Simulation summary

formula & system & functional & remark & result \\
\hline
the gas-phase reaction HN(CH3)2 + Si(O)(OSiH3)2 → Si(OH)(OSiH3)2(N(CH3)2) & second reactant: a molecular model of a silanone, which is an Si=O; surface modeled: silica & ωB97X-D3(BJ) & - & H-N distance (reacting bond in the first reactant) 1.01 Å; H-N Mayer bond order (reacting bond in the first reactant) 0.98 \\
post-reaction complex of the silylation SiH₃N(CH₃)₂ + SiH₂Cl₂ → SiH₃SiHCl₂ + HN(CH₃)₂ in the gas phase & singlet spin state & ωB97X-D3(BJ) & - & H-N distance (bond that the reaction forms) 1.02 Å; H-N Mayer bond order (bond that the reaction forms) 0.95 \\
reactant complex of the gas-phase reaction Zr(N(CH3)2)4 + SiH3OH → Zr(N(CH3)2)3(OSiH3) + HN(CH3)2 & singlet; second reactant: a molecular model of a lone silanol, in its smallest model; surface modeled: silica & ωB97X-D3(BJ) & - & H-N distance (bond that the reaction forms) 3.32 Å; H-N Mayer bond order (bond that the reaction forms) 0.00 \\
reactant complex of the gas-phase addition Ta((CH3)3CN)(N(CH3)2)3 + N2H4 → Ta((CH3)3CNH)(N(CH3)2)3(NH2NH) & singlet spin state & ωB97X-D3(BJ) & - & H-N distance (bond that the reaction breaks) 1.01 Å; H-N Mayer bond order (bond that the reaction breaks) 0.95; Ta-N distance (bond that the reaction forms) 2.43 Å; Ta-N Mayer bond order (bond that the reaction forms) 0.34; H-N distance (bond that the reaction forms) 2.84 Å; H-N Mayer bond order (bond that the reaction forms) 0.00 \\
saddle point for the gas-phase WOF₄ + NH₃ → W(NH₂)(OH)F₄ addition & singlet pathway & ωB97X-V & - & H-N distance (breaking bond) 1.52 Å; H-N Mayer bond order (breaking bond) 0.25; W-N distance (forming bond) 2.14 Å; W-N Mayer bond order (forming bond) 0.81; H-O distance (forming bond) 1.09 Å; H-O Mayer bond order (forming bond) 0.65 \\
product complex of the gas-phase reaction C6H5NH2 + Si(OH)3(Si(OH)3) → SiH(OH)3 + Si(OH)3(NHC6H5) & singlet; second reactant: a molecular model of an oxygen vacancy, which is an Si-Si bond; surface modeled: silica & ωB97X-D3(BJ) & - & H-N distance (bond that the reaction breaks) 3.16 Å; H-N Mayer bond order (bond that the reaction breaks) 0.00; Si-Si distance (bond that the reaction breaks) 3.95 Å; Si-Si Mayer bond order (bond that the reaction breaks) 0.00; H-Si distance (bond that the reaction forms) 1.47 Å; H-Si Mayer bond order (bond that the reaction forms) 0.96 \\
transition state of the gas-phase silylation Ru(Me-amd)2(CO)2 + SiH4 → Ru(Me-amd)(SiH3)(CO)2 + HMe-amd & singlet path; HMe-amd: N,N'-dimethylacetamidine, Me-amd: N,N'-dimethylacetamidinate & ωB97X-D3(BJ) & - & H-N distance (forming bond) 1.83 Å; H-N Mayer bond order (forming bond) 0.04 \\
transition state of the gas-phase reaction Ru(cyclo[CHCHCHCHN])(EtCp) + Si(OH)4 → Ru(OSi(OH)3)(EtCp) + cyclo[CHCHCHCHNH] & singlet path; second reactant: a molecular model of a silanol, in a model with no Si-H; surface modeled: silica & ωB97X-D3(BJ) & - & H-N distance (forming bond) 1.25 Å; H-N Mayer bond order (forming bond) 0.55 \\
gas-phase reaction MoO2Br2 + Si(NH2)(OSiH3)3 → MoO(NHSi(OSiH3)3)(OH)Br2 & second reactant: a molecular model of an amino group on oxide; surface modeled: silicon oxynitride & ωB97X-D3(BJ) & the new group bends back onto the metal, which a surface may not allow & H-N distance (broken bond, in the product) 4.08 Å; H-N Mayer bond order (broken bond, in the product) 0.00; Mo-N distance (new bond in the product) 1.90 Å; Mo-N Mayer bond order (new bond in the product) 1.20; H-O distance (new bond in the product) 0.97 Å; H-O Mayer bond order (new bond in the product) 0.93 \\
reactant complex of the gas-phase protolysis Cu(Me-amd) + HI → CuI + HMe-amd & singlet; HMe-amd: N,N'-dimethylacetamidine, Me-amd: N,N'-dimethylacetamidinate & ωB97X-D3(BJ) & - & H-N distance (bond that the reaction forms) 2.90 Å; H-N Mayer bond order (bond that the reaction forms) 0.00 \\
transition state of the gas-phase silylation Nb((CH3)3CN)(N(CH3)2)3 + SiH4 → Nb((CH3)3CN)(N(CH3)2)2(SiH3) + HN(CH3)2 & singlet pathway & ωB97X-D3(BJ) & - & H-N distance (forming bond) 1.20 Å; H-N Mayer bond order (forming bond) 0.46 \\
transition state of the gas-phase silylation Cu(Me-amd) + SiH4 → Cu(SiH3) + HMe-amd & singlet path; HMe-amd: N,N'-dimethylacetamidine, Me-amd: N,N'-dimethylacetamidinate & ωB97X-D3(BJ) & - & H-N distance (forming bond) 1.51 Å; H-N Mayer bond order (forming bond) 0.20 \\
transition state of the gas-phase reaction Ru(C2H5)Cp(CO) + SiH3NHSiH3 → RuH(N(SiH3)2)(C2H5)Cp(CO) & singlet path; second reactant: a molecular model of an imide bridge; surface modeled: silicon nitride & ωB97X-D3(BJ) & - & H-N distance (breaking bond) 1.55 Å; H-N Mayer bond order (breaking bond) 0.18; Ru-H distance (forming bond) 1.58 Å; Ru-H Mayer bond order (forming bond) 0.66; Ru-N distance (forming bond) 2.16 Å; Ru-N Mayer bond order (forming bond) 0.45 \\
gas-phase reaction Zr(N(CH3)2)4 + Si(OH)(NH2)3 → Zr(OSi(NH2)3)(N(CH3)2)3 + HN(CH3)2 & second reactant: a molecular model of a silanol on nitride; surface modeled: silicon nitride & ωB97X-D3(BJ) & - & H-N distance (new bond in the second product) 1.01 Å; H-N Mayer bond order (new bond in the second product) 0.98 \\
intermediate in the homogeneous gas-phase conversion of SiH₃N(CH₃)₂ and HI into SiH₃I and HN(CH₃)₂ via protolysis & singlet spin state, no reacting bonds other than Si–N (old) and H–N (new) & ωB97X-D3(BJ) & - & H-N distance (bond that the reaction forms) 1.06 Å; H-N Mayer bond order (bond that the reaction forms) 0.79 \\
reactant complex of the gas-phase reaction Si(CH3)2(N(CH3)2)2 + HOSiH2OSiH2OH → Si(CH3)2(N(CH3)2)(OSiH2OSiH2OH) + HN(CH3)2 & singlet; path: proton relay through the neighboring OH; second reactant: a molecular model of a pair of neighbouring silanols; surface modeled: silica & ωB97X-D3(BJ) & - & H-N distance (bond that the reaction forms) 1.79 Å; H-N Mayer bond order (bond that the reaction forms) 0.09; H-O distance (bond that the reaction forms) 3.59 Å; H-O Mayer bond order (bond that the reaction forms) 0.00 \\